Computed values

When Fr2Na3Cl5 in C2/m, #12 is calculated with hybrid DFT (HSE06), the electron effective mass m* is 0.38 m_0. We ran DFT-PBEsol on Mg4SSe2Te in C2/m, #12 (remark: doubtful) and found that its electron effective mass m* is 0.28 m_0. When BaAs2Sb in C2/m, #12 is calculated with HISS, the electron effective mass m* is 0.32 m_0. We ran v2-sregTM on ordered Hf0.25Zr0.75Br2 in R3m, #160 and found that its electron effective mass m* is 0.60 m_0. When CdGaAsS in R3m, #160 is calculated with DFT (LDA), the electron effective mass m* is 0.05 m_0. When CsRbSbF5 in Amm2, #38 is calculated with DFT (LDA), the electron effective mass m* is 1.15 m_0. When Mg6SeTe5 in R3, #146 is calculated with r2SCAN+D3(BJ), the electron effective mass m* is 0.21 m_0. We ran vdW-DF on Sr6ZrO8 in Fm-3m, #225 and found that its electron effective mass m* is 0.43 m_0. We ran hybrid DFT (HSE06) on Sr4YSc7O16 in Pm (remark: doubtful: the cell isn't fully relaxed) and found that its electron effective mass m* is 0.78 m_0. When CsC4N3 in P-1, #2 is calculated with DFT-PBEsol, the electron effective mass m* is 4.00 m_0. We ran SCAN on Li2ThSnSe4 in P2/m, #10 and found that its electron effective mass m* is 0.80 m_0. We ran optPBE-vdW on Na2Mg2AsSb in P4mm, #99 and found that its electron effective mass m* is 0.14 m_0. We ran DFT (LDA) on NaAlS2 in C2, #5 and found that its electron effective mass m* is 0.41 m_0. We ran DFT (r2SCAN) on Cd4HgTe5 in R3m and found that its electron effective mass m* is 0.06 m_0. When Sr2BN2I in R-3m, #166 is calculated with DFT (r2SCAN), the electron effective mass m* is 0.40 m_0. When Ba4AsBrCl4 in Cm, #8 is calculated with DFT (r2SCAN), the electron effective mass m* is 0.52 m_0.